Calculated properties

free-standing HfO2 slab (parent phase: non-polar orthorhombic Pbcn, orientation: (100), cation layers: 6), indices for (a, b, c) = (4.9, 5.7, 5.2) Å, substitutional NH on O sites, 1 per 30 Å² on each side by r²SCAN+rVV10 (remark: not checked against measurements) → spacing between cation layers 1 and 2 (counted from the surface, mean of both faces) 2.199 Å, spacing between cation layers 2 and 3 (counted from the surface, mean of both faces) 2.492 Å, spacing between cation layers 3 and 4 (counted from the surface, mean of both faces) 2.435 Å
an isolated pair of neutral Ar and As atoms, lowest electronic state found, relative to the separate atoms by scalar-relativistic LDA (remark: not checked against measurements) → interaction energy (3 Å apart) 0.039 eV, interaction energy (3.25 Å apart) -0.027 eV, interaction energy (3.5 Å apart) -0.044 eV
pair of neutral K and Xe atoms in vacuum, lowest-energy state found, with respect to the isolated atoms by scalar-relativistic CCSD(T) (remark: not checked against measurements) → interaction energy (2.6 Å apart) 1.414 eV, interaction energy (2.8 Å apart) 0.753 eV, interaction energy (3 Å apart) 0.407 eV, interaction energy (3.25 Å apart) 0.198 eV, interaction energy (3.5 Å apart) 0.103 eV, interaction energy (3.75 Å apart) 0.056 eV
clean m-ZrO2(-111), etch step HCl(g) → Cl (on 1 Zr) + H (on 1 O) (HCl splitting its H-Cl bond, starting over Zr and O), in-plane supercell area: 1.33 nm2 by r²SCAN+rVV10 → zero-point correction to the reaction energy (from the separated reactants to the product) 0.14 eV
titanium silicide TiSi2 in Fddd, brittle cleavage parallel to the (001) crystallographic plane, C54-type structure, setting with b < a < c, cleavage between layers 2.13 Å apart, mixed Ti/Si termination on both faces by PBEsol on rescaled r²SCAN geometries (remark: not checked against measurements) → relaxed work of separation (both faces together, in the 1×1 cell) 4.28 J/m², rigid work of separation (both faces together, unrelaxed) 4.29 J/m², peak traction (in rigid separation, estimated at r2SCAN's peak opening) 36.6 GPa
a-SiO2 with a surface OH coverage of 4.1 per nm², tetrakis(dimethylamido)hafnium adsorbed on a full inhibitor layer of trimethoxy(propyl)silane (bound by Si(nPr)(OMe)3 + H* → SiC5H13O2* + CH4O; 2.8 per nm²), 1.45 nm² periodic slab model by optB88-vdW//r²SCAN+rVV10 (remark: not checked against measurements; one patch of a glass that a learned potential made; the slab has a lower form) → molecular adsorption energy (negative if bound) -0.94 eV
the Zr adatom on Si/Zr-terminated C49 ZrSi2(001), ideal cut by PBEsol + transition-state theory with r²SCAN vibrations (remark: the same calculation in r2SCAN missed its lab check on pure metals' adatoms; its lowest form is Zr on Si's site plus Si adatom; a lower path may exist; uses lower magnetic states in which it wasn't relaxed; this ideal face wouldn't be stable in equilibrium) → log10 of the defect's own diffusion coefficient in cm²/s at 300 °C (across [100]) -30.6, log10 of the surface mass-transport diffusivity δD in cm³/s at 100 °C (across [100], stoichiometric crystal) -80.0, log10 of the surface mass-transport diffusivity δD in cm³/s at 300 °C (across [100], stoichiometric crystal) -54.9, log10 of the surface mass-transport diffusivity δD in cm³/s at 400 °C (across [100], stoichiometric crystal) -48.0
Ru(EtCp)2 adsorbed on Ru(0001) precovered with 3.8 NH per nm², periodic surface cell of 1.59 square nanometres by rev-vdW-DF2 → net Bader charge on the adsorbate -0.07 e, work function change on adsorption -0.70 eV, highest harmonic wavenumber of the adsorbate 3164 cm-1